Calculated properties

## YTiNi2 (P4/mmm)
r2SCAN results
real part of the dielectric function at 633 nm: -0.10
ε″(633 nm): 18

## Sr$_2$OIF (Cmme)
r2SCAN+rVV10 results
nearest-neighbour bond length d(Sr–O): 2.33 Å
nearest-neighbour bond length d(Sr–F): 2.49 Å
nearest-neighbour bond length d(Sr–I): 3.66 Å

## YRuGa2 (Pnma)
r2SCAN results
imaginary part of the dielectric constant due to interband transitions at 3 eV: 18
imaginary part of the dielectric constant due to interband transitions at 5 eV: 8.7

## ErMgAg (P$\bar{6}$2m)
r2SCAN results
elastic constant C$_{11}$: 85.9 GPa
elastic constant C$_{12}$: 46.3 GPa
elastic constant C$_{13}$: 60.9 GPa
elastic constant C$_{33}$: 72.9 GPa
elastic constant C$_{44}$: 37.5 GPa

## RbTlMgCl$_6$ (P312)
r2SCAN+rVV10 results
electron effective mass: 1.20 m0

## PaHTeSe (R3m)
r2SCAN+rVV10 results
hole effective mass m$_h$* in the (001) plane: 1.7 m0
c-axis hole effective mass: 0.76 m0

## La5Mg3 (P4/mmm)
r2SCAN results
optical absorption per unit volume of a small spherical particle in water between 400 and 700 nm: 19 μm²/μm³
optical absorption per unit volume of a small spherical particle in water between 700 and 1350 nm: 5.1 μm²/μm³

## HfIrPdAl (F-43m)
r2SCAN results
number of electrons in occupied 5d states per Hf atom: 2.9
mean energy of the filled hafnium 5d states measured from the Fermi level: -3.65 eV
number of electrons in occupied 5d states per Ir atom: 8.0
mean energy of the filled iridium 5d states measured from the Fermi level: -3.38 eV
number of electrons in occupied 4d states per Pd atom: 9.2
mean energy of the filled palladium 4d states measured from the Fermi level: -4.13 eV